Simulation summary

ordered CaSi0.5Ge0.5O3 in Fm-3m, no. 225 by r²SCAN+D3(BJ) -> static dielectric constant ε_0 23
ZrVBr6 in P-31m by PBEsol+DMFT -> calculated bandgap energy 1.5 eV
scandium dioxide in P-1, no. 2 by r²SCAN -> calculated bandgap energy 0.0 eV
ordered Ba0.5Sr0.25Ca0.25Se in P2/m, no. 10 by r²SCAN -> static dielectric constant ε_0 12
LiAgPb2I6 in R3, no. 146 by GGA-PBEsol -> formation enthalpy -0.8 eV atom⁻¹
BiSb3In4O12 in Pm by r²SCAN+D4 -> calculated bandgap energy 2.3 eV
SnSi2Ge3 in P3m1, no. 156 by HSE06 (remark: doubtful: it includes the strain energy of another functional's geometry) -> formation enthalpy 0.1 eV atom⁻¹
HgMnSeTe in P3m1, no. 156 by MS-PBEl (remark: not the ground state; doubtful: it includes the strain energy of another functional's geometry) -> formation enthalpy -0.3 eV atom⁻¹
ZnCd2Se3 in Cc, no. 9 by r²SCAN -> formation enthalpy -0.8 eV atom⁻¹
LaHBrI in R3m, no. 160, at the lattice parameters of LaFBrI by LDA -> lowest Γ-point phonon frequency excluding acoustic modes (imaginary reported as negative) 85.34 cm^-1
LiAl2BiO6 in R3 by r²SCAN+D3(BJ) -> average high-frequency dielectric constant 4.310, orientationally averaged refractive index in the long-wavelength limit 2.076
CdI2-type nickel dioxide by DD-PBE0 -> calculated smallest direct gap 2.337 eV
ordered SnS0.5Se0.5Te in P3m1, no. 156, (0001) biaxial strain, ε = +2% by r²SCAN+D3(BJ) -> lowest Γ-point phonon frequency excluding acoustic modes (imaginary reported as negative) 25.47 cm^-1
ordered ZnS0.6Te0.4 in C2, no. 5, +3% strain along the [010] axis, no transverse cell relaxation by HLE16 -> calculated bandgap energy 2.4 eV
K2InScS4 in P-3m1, no. 164 by r²SCAN-L -> calculated bandgap energy 2.2 eV
ZrCo2Sb2 in I4/mmm, no. 139 by BLYP -> density of states within about 0.2 eV of the Fermi energy 0.643 states/eV per atom, spin polarisation of the electronic states near the Fermi level -10.90 %, maximum local spin moment 0.606 μ_B